First-principles data

* SnGeSiN4(010) surface (space group P2_1/m, monoclinic), 4.7 Å slab: DFT-LDA mean distance to the closest neighbouring atom 1.766 Å, extent of the slab's atomic coordinates along the surface normal 3.782 Å, shortest nearest-neighbor distance 1.618 Å